DFT results

clean (0001)-oriented α-Al2O3 surface, C atom (bonded to H, 2 C and Mg; C-C 1.40 to 1.45 Å, C-Mg 2.50 Å) of intact adsorbed MgCp2, surface coverage 0.73 nm⁻²
functional: r2SCAN ΔSCF on r2SCAN+rVV10 geometries
remark: its lab check passed, but had no case like this; partly dissociated, with a bond stretched by over 18%
binding energy E_b of the carbon 1s level with respect to the vacuum level of the surface without adsorbates (calibrated to one measured line): 288.81 eV

Si(100)-(2×1), with one OH and one H on each dimer, and every OH on the same side of the row, C atom (bonded to 3 H and In; one of 3 alike) of intact adsorbed InMe3, coverage 0.85 per nm²
functional: HSE06 ΔSCF on r2SCAN+rVV10 geometries
remark: its lab check passed, but had no case like this
binding energy E_b of the carbon 1s level with respect to the vacuum level of the surface without adsorbates (calibrated to one measured line): 287.55 eV

gaseous 1-methoxy-2-methyl-2-propanol (Hmmp), C atom (bonded to 3 H and O), isolated-molecule calculation
functional: HSE06 ΔSCF on r2SCAN+rVV10 geometries
C 1s BE (vs. E_vac, one-point calibration to experiment): 292.34 eV
C 1s binding energy shift relative to C bonded to 4 H in gas-phase CH4: 1.50 eV

dried amorphous SiO2, with strained, exposed Si and 1.4 free OH per nm², C atom (bonded to 2 H, N and C) of intact adsorbed BuNH2, coverage 0.69 per nm²
functional: r2SCAN ΔSCF on r2SCAN+rVV10 geometries
remark: its lab check passed, but had no case like this; one small patch, and a learned potential made the glass; the surface is metastable, as it has a lower form
binding energy E_b of the carbon 1s level with respect to the vacuum level of the surface without adsorbates (calibrated to one measured line): 292.52 eV

hydroxylated monoclinic HfO2 (-111) facet with 2.3 terminal OH and 2.3 μ-OH groups per nm², C atom (bonded to F and 2 C, and to Hf of the surface) of intact adsorbed hexafluorobutadiene, surface coverage 0.76 nm⁻²
functional: r2SCAN ΔSCF on r2SCAN+rVV10 geometries
remark: its lab check passed, but had no case like this; a bond of the surface opens
binding energy E_b of the carbon 1s level with respect to the vacuum level of the surface without adsorbates (calibrated to one measured line): 290.86 eV

bare amorphous InGaZnO4, C atom (bonded to 2 O and C) of intact adsorbed acetic acid, coverage 0.86 per nm²
functional: PBEsol ΔSCF on r2SCAN+rVV10 geometries
remark: its lab check passed, but had no case like this; one small patch, and a learned potential made the glass; at best metastable, as a reacted form is lower; less sure, as electrons probably drifted into a level that the hole pulls down
binding energy E_b of the carbon 1s level with respect to the vacuum level of the surface without adsorbates (calibrated to one measured line): 294.47 eV

bare RuAl (110) substrate, C atom (in CH3; bonded to 3 H, and to Al and 2 Ru of the surface) of reacted Pt(MeCp)Me3 (split into C8H12Pt (on Al and Ru), CH3 (on Al and Ru) and H (on Ru)), surface coverage 1.00 nm⁻²
functional: r2SCAN ΔSCF on r2SCAN+rVV10 geometries
remark: its lab check passed, but had no case like this; other products may be lower
C 1s core-electron binding energy (CEBE) from E_F on a scale anchored to one measured line: 284.15 eV

W(110) (clean surface), C atom (in C10H9ClHf; bonded to 2 C and Hf, and to 2 W of the surface) of reacted HfCp2Cl2 (split into C10H9ClHf (on W), H (on W) and Cl (on W)), surface coverage 0.88 nm⁻²
functional: r2SCAN ΔSCF on r2SCAN+rVV10 geometries
remark: its lab check passed, but had no case like this; other products may be lower
C 1s core-electron binding energy (CEBE) from E_F on a scale anchored to one measured line: 284.23 eV

bare AlN (10-10) substrate, C atom (bonded to H, 2 C and Ru; one of 5 alike) of intact adsorbed RuCp2, surface coverage 1.08 nm⁻²
functional: r2SCAN ΔSCF on r2SCAN+rVV10 geometries
remark: its lab check passed, but had no case like this; partly dissociated, with a bond stretched by over 18%
binding energy E_b of the carbon 1s level with respect to the vacuum level of the surface without adsorbates (calibrated to one measured line): 290.77 eV

adsorbate-free In2O3(111) in the bixbyite structure, C atom (in C2H6N; bonded to 3 H and N; one of 2 alike) of the adsorbed product of the step SiMe3(NMe2) → SiMe3* + NMe2*, surface coverage 0.56 nm⁻²
functional: PBEsol ΔSCF on r2SCAN+rVV10 geometries
remark: its lab check passed, but had no case like this; the product may have lower forms
binding energy E_b of the carbon 1s level with respect to the vacuum level of the surface without adsorbates (calibrated to one measured line): 290.37 eV

Mo(110) (clean surface), C atom (in C2H5; bonded to 2 H and C, and to 3 Mo of the surface) of reacted GaEt3 (split into C4H10Ga (on Mo) and C2H5 (on Mo)), surface coverage 0.89 nm⁻²
functional: PBEsol ΔSCF on r2SCAN+rVV10 geometries
remark: its lab check passed, but had no case like this; other products may be lower
C 1s core-electron binding energy (CEBE) from E_F on a scale anchored to one measured line: 284.72 eV

bare NiSi (010) substrate (Pnma axes, b < a, c), C atom (bonded to 2 O and C, and to Si of the surface) of intact adsorbed acetic acid, surface coverage 0.89 nm⁻²
functional: PBEsol ΔSCF on r2SCAN+rVV10 geometries
remark: its lab check passed, but had no case like this; the thin slab distorts; the surface is metastable, as it has a lower form; at best metastable, as a reacted form is lower
C 1s core-electron binding energy (CEBE) from E_F on a scale anchored to one measured line: 286.92 eV

gaseous hexane, C atom (bonded to 3 H and C; one of 2 alike), isolated-molecule calculation
functional: r2SCAN ΔSCF on r2SCAN+rVV10 geometries
C 1s BE (vs. E_vac, one-point calibration to experiment): 290.43 eV
C 1s binding energy shift relative to C bonded to 4 H in gas-phase CH4: -0.41 eV
initial-state contribution to the C 1s core-level shift relative to C bonded to 4 H in gas-phase CH4: 0.14 eV
C 1s final-state shift (screening part only) vs. C bonded to 4 H in CH4(g): -0.55 eV

Cu(111) (clean surface), C atom (bonded to H and 2 C; one of 5 alike) of intact adsorbed PhSH, surface coverage 1.14 nm⁻²
functional: PBEsol ΔSCF on r2SCAN+rVV10 geometries
remark: its lab check passed, but had no case like this
C 1s core-electron binding energy (CEBE) from E_F on a scale anchored to one measured line: 284.53 eV

Ir(111) (clean surface), C atom (bonded to 2 F, and to 2 Ir of the surface) of intact adsorbed CF2, surface coverage 0.98 nm⁻²
functional: PBEsol ΔSCF on r2SCAN+rVV10 geometries
remark: its lab check passed, but had no case like this
C 1s core-electron binding energy (CEBE) from E_F on a scale anchored to one measured line: 287.29 eV

gaseous imidazole, C atom (bonded to H, C and N; the higher in binding energy of 2 such), isolated-molecule calculation
functional: HSE06 ΔSCF on r2SCAN+rVV10 geometries
C 1s BE (vs. E_vac, one-point calibration to experiment): 291.32 eV
C 1s binding energy shift relative to C bonded to 4 H in gas-phase CH4: 0.48 eV